Simulation summary

Ta2AlC in P63/mmc, No. 194, Sb diffusion via vacancies, on Al's site, paired with a vacancy of Al by RPBE on r2SCAN geometries (remark: not checked against measurements; activation energies built on it missed their lab check) => migration energy in the (001) plane 0.70 eV, peak energy of the highest impurity–vacancy exchange step, measured from the most strongly bound impurity–vacancy pair 0.51 eV
the reaction SiH4* → SiH3* + H* on Si-terminated tetragonal WSi2(112) precovered with 6.4 Br per nm², 1.24 nm² cell by r2SCAN+rVV10//rev-vdW-DF2 (remark: the same calculation in rev-vdW-DF2 missed its lab check on clean surfaces' barriers; the surface itself rearranges; the layer has a lower arrangement that the search missed) => E_TS − E_IS, with the adsorbed reactant as initial state 0.83 eV
gas-phase protolysis Cu(hfac)(cod) + HI → Cu(cod)I + Hhfac, Hhfac: hexafluoroacetylacetone (enol), cod: 1,5-cyclooctadiene, hfac: hexafluoroacetylacetonate by transition-state theory with Eckart tunneling on ωB97M-V//ωB97X-D3(BJ) (remark: this method missed its lab check on rates) => log₁₀[k_∞(100 °C)/(cm³ molec⁻¹ s⁻¹)] -15.4, log₁₀[k_∞(200 °C)/(cm³ molec⁻¹ s⁻¹)] -15.0, log₁₀[k_∞(300 °C)/(cm³ molec⁻¹ s⁻¹)] -14.8, log₁₀[k_∞(400 °C)/(cm³ molec⁻¹ s⁻¹)] -14.6
MoSi2 in I4/mmm, B migration by the interstitial mechanism by RPBE on rescaled r2SCAN geometries (remark: not checked against measurements) => migration barrier for 3D diffusion without ZPE correction 2.51 eV, ZPE-corrected 3D migration barrier (ZPE from r2SCAN) 2.46 eV
otherwise clean AlAs(110), reaction Cl* + H* → HCl(g) (recombinative desorption) at two top atoms that face each other across a trough (Al-Cl and As-H), 1.36 nm² cell by HSE06-D3(BJ)//r2SCAN+rVV10 (remark: its k-points omit Γ, so the gap may be too wide) => calculated E_LUMO − E_HOMO of the thin slab before the step (surface states counted) 2.16 eV, highest occupied level of the slab relative to the vacuum level before the reaction -6.09 eV, energy of the slab's lowest unoccupied state relative to the vacuum level before reaction -3.93 eV, calculated post-reaction bandgap of the thin slab with surface states included and any volatile product desorbed 2.20 eV, highest occupied level of the slab relative to the vacuum level after the reaction and removal of any gaseous product -6.00 eV, energy of the slab's lowest unoccupied state relative to the vacuum level after reaction and removal of any gas-phase product -3.79 eV
RhSi in Pnma, Co migration by the vacancy mechanism, on Rh's site, paired with a vacancy of Rh, axes b < a < c, rich limits set by the pure elements or spontaneous vacancies, ignoring other compounds by r²SCAN (remark: this method missed its lab check; an upper bound; diffusion in real samples may be far faster) => diffusion activation energy at the equilibrium vacancy concentration under Rh-rich conditions 5.54 eV, diffusion activation energy at the equilibrium vacancy concentration under Si-rich conditions 3.85 eV
near-interface V_Al, SiO2 on the polar faces of Al0.25Ga0.75N, 3.9 Å into the Al0.25Ga0.75N from interface 2, the N face, (000-1), of Al0.25Ga0.75N against SiO2, at a site bonded to 4 N by HISS (remark: one site in one model; the defect moves or rebonds away from this site; not converged with the cell's size; the same calculation in HSE06 missed its lab check) => effective correlation energy U (negative for negative-U behavior), charge state +3 1.10 eV
reaction Si2H6* → 2 SiH3* on Co/Si-terminated CoSi(100) precovered with 1.9 (Cp) per nm², 1.56 nm² cell by RPBE//rev-vdW-DF2 (remark: the clean surface's value is doubtful; the clean surface's cell may differ in width) => change in apparent activation energy relative to the clean surface, both measured from the gas phase 0.19 eV
OH-bearing amorphous InGaZnO4 in reconstructed form, with OH exchanged for F at 3.4 per nm², recoil ejection of InF from the surface, kick along the outward normal to the group InF as a whole, which has 4 In-O and 1 In-F bonds to the surface and whose In lies 1.99 Å below the highest atom, 1.16 nm² cell at 0 K, one trajectory after a recoil of 8.959 eV by r2SCAN molecular dynamics (remark: may be off, as the trajectory didn't conserve energy well; a learned potential made the glass) => ΔE_pot at 193.3 fs 6.23 eV, ΔE_pot at 269.8 fs 5.98 eV, ΔE_pot at 335.8 fs 6.84 eV, ΔE_pot at 421.3 fs 6.54 eV, ΔE_pot at 497.8 fs 6.42 eV
In vacancy near the heterointerface of In0.5Ga0.5As grown pseudomorphically on InP(001), 6.7 Å into the InP from interface 1, at a site bonded to 4 P by r²SCAN (remark: one site in one model; one charge is only metastable; the defect moves or rebonds away from this site; not converged with the cell's size; the same calculation in HSE06 missed its lab check) => ε(0/-1) − E_VBM, In0.5Ga0.5As 0.55 eV
anatase TiO2 (I41/amd) with W at 6.25% of the Ti positions and a dopant density of 1.8 × 10²¹ /cm³, periodic array of neutral dopants, at the undoped r2SCAN lattice, no spin-orbit coupling by r²SCAN (remark: not checked against measurements; the band is ill-defined at some k-points; the Fermi level is uncertain) => electron Fermi energy referenced to the conduction band edge 0.738 eV
O vacancy near the interface of Al2O3/SiO2 on the Si(001) substrate, 2.2 Å into the amorphous SiO2 from interface 3, the second interface of SiO2 with Al2O3, at a site bonded to 1 Al + 1 Si by HSE (remark: one site in one model; this method missed its lab check) => effective correlation energy U (negative for negative-U behavior), charge state +1 -1.34 eV
orthorhombic PbZrO3, Mn substituting for Zr by HSE (remark: a further charge may be stable; this method missed its lab check) => lowest charge state that is stable -2 e
(001)-oriented Si with an otherwise Cl-saturated 2×1 surface reconstruction, reaction Ga(CH3)3(g) → Ga(CH3)2* + CH3* (dissociative adsorption) at the two atoms of one dimer (bare Si and bare Si), 2.36 nm² cell by r2SCAN+rVV10 => Δμ⊥ of the cell (outward), products adsorbed relative to the surface before the step 0.35 e Å
hydrogen interstitial defect in a-Ga-Zn-O, Ga/Zn = 1/5, 150-atom sample no. 2, Fermi level at the conduction band minimum, against ½H2 by HSE (remark: a learned potential made the glass; not checked against measurements) => formation energy E^f[X^q] of the lowest-energy site, q = +1 -1.23 eV
AlI3 adsorbed on an aluminum-terminated Al3Ti(110) slab precovered with 15.0 fluorine atoms per nm², 1.4 nm² cell by rev-vdW-DF2 (remark: this method missed its lab check on clean surfaces; the surface itself rearranges; it may split as it lands; the layer has a lower arrangement that the search missed; may include a further rebuilding of the surface) => ΔE_ads (negative for stable adsorption) -1.14 eV